formula, space group, case, method, result
MgHg2S3 (11-20) surface, "P3m1, no. 156", 8.2 Å thin film, DFT-r2SCAN, average nearest-neighbor distance 2.445 angstrom; film thickness t from the outermost nuclear positions 6.804 angstrom; shortest nearest-neighbor distance 2.384 angstrom
Ga6Te3SeS2, -, two-dimensional (2D) nanosheet, DFT-PBE, average nearest-neighbor distance 2.481 angstrom; thickness excluding van der Waals radii 5.203 angstrom; unit-cell parameter a 3.933 angstrom; cell length b 23.00 angstrom; average nearest-neighbor distance around Se (CN = 3) 2.518 angstrom; average nearest-neighbor distance around S (CN = 3) 2.414 angstrom